DFT results

Within DFT (r2SCAN), tetragonal SrAu₂ (I4₁/amd) is found to have an average partial charge on strontium by Bader partitioning of 1.48 e and an average partial charge on gold by Bader partitioning of -0.74 e. monoclinic Tl₂CeScSe₄ (P2/m) was studied in r2SCAN+rVV10, where its b-axis hole mass mh,b equals 20 mₑ. V3MoMn2 (P4/mmm) was studied in DFT (r2SCAN), where its largest magnetic moment from the spin density integrated over an atomic sphere equals 2.81 μB. monoclinic Li₄CuOsO₆ (C2) was studied in r2SCAN shifted to the HSE06 gap, where its photon energy at which the direct absorption coefficient reaches 10 μm⁻¹ equals 1.44 eV and its ideal solar cell efficiency η (thickness L = 0.5 μm, direct absorption) equals 26.4 %. Within DFT (r2SCAN), Gd4Hf3O12 (P-1) is found to have a me* (DOS) of 1.7 mₑ, a 300 K effective density of conduction-band states NC of 5.4e+19 cm⁻³, an energy separation to the next conduction band of the same spin of 0.12 eV, an effective mass of holes of 14 mₑ, a density-of-states mass md* for holes of 9.4 mₑ and a valence-band effective DOS at 300 K of 7.3e+20 cm⁻³. Within hybrid DFT (HSE06), Y6Au2Se3S (C2/m) is found to have a calculated band gap in the presence of spin-orbit coupling of 0.00 eV. Within DFT (r2SCAN), orthorhombic Mg₃RhSn (Cmcm) is found to have a Vzz(Rh) of -2.10 ×10²¹ V/m², a Rh-site field-gradient asymmetry parameter of 0.57, a Vzz(Sn) of -18.9 ×10²¹ V/m² and a Sn-site field-gradient asymmetry parameter of 0.33. hexagonal TmZnAl (P6₃/mmc) was studied in DFT (r2SCAN), where its ρλ product along the least favorable axis equals 12.5 ×10⁻¹⁶ Ω m². hexagonal TmAgGe (P6̄2m) was studied in DFT (r2SCAN), where its N_5d(EF) of Tm in states/(eV·Tm atom) equals 0.19, its N_4d(EF) of Ag in states/(eV·Ag atom) equals 0.015, its N_4s(EF) of Ge in states/(eV·Ge atom) equals 0.002 and its N_4p(EF) of Ge in states/(eV·Ge atom) equals 0.067. CaNi2O3(O2) (Pmmn) was studied in r2SCAN+U, where its Vzz(Ca) equals 5.32 ×10²¹ V/m², its Ca-site field-gradient asymmetry parameter equals 0.75, its Ca quadrupolar coupling constant CQ (absolute value) equals 5.25 MHz, its highest-frequency Ca NQR line equals 1.06 MHz, its Vzz(Ni) equals 0.97 ×10²¹ V/m² and its Ni-site field-gradient asymmetry parameter equals 0.13. Within DFT (r2SCAN), monoclinic Ti₄Nb₂Ga₃C₃ (C2/c) is found to have an average partial charge on titanium by Bader partitioning of 1.50 e, an average partial charge on niobium by Bader partitioning of 1.32 e, an average partial charge on gallium by Bader partitioning of -0.88 e and an average partial charge on carbon by Bader partitioning of -2.00 e. hexagonal Er₃BeCrS₇ (P6₃) was studied in DFT (r2SCAN), where its average atomic basin volume of erbium from Bader analysis equals 14.9 Å3, its average atomic basin volume of beryllium from Bader analysis equals 2.0 Å3, its average atomic basin volume of chromium from Bader analysis equals 9.3 Å3 and its average atomic basin volume of sulfur from Bader analysis equals 25.4 Å3. tetragonal Li₂PbTa₂O₇ (I4/mmm) was studied in DFT (r2SCAN), where its calculated minimum vertical gap between the valence and conduction bands equals 3.35 eV and its calculated band gap in the presence of spin-orbit coupling equals 2.65 eV. rhombohedral CrPHS (R3m) was studied in r2SCAN+rVV10, where its n(S 3p) per atom summed over filled states equals 4.4 and its S 3p-band center vs. VBM (occupied states) equals -3.52 eV. trigonal Ca₃Ni₂Rh₂As₄ (P3̄m1) was studied in DFT (r2SCAN), where its ωp equals 4.23 eV, its rms electron group velocity at EF equals 4.46 ×10⁵ m/s, its ρλ equals 14.8 ×10⁻¹⁶ Ω m², its minimum plasma energy ħω_p equals 1.03 eV, its maximum plasma frequency equals 5.13 eV and its resistivity scaling figure of merit ρλ for the best axis equals 10.4 ×10⁻¹⁶ Ω m². Within DFT (r2SCAN), tetragonal LaIn₈ (I4/mmm) is found to have a n(La 5d) per atom summed over filled states of 2.2, a mean energy of the filled lanthanum 5d states measured from the Fermi level of -2.40 eV, a n(La 4f) per atom summed over filled states of 0.2, a mean energy of the filled lanthanum 4f states measured from the Fermi level of -1.01 eV, a n(In 5s) per atom summed over filled states of 1.2 and a mean energy of the filled indium 5s states measured from the Fermi level of -4.88 eV.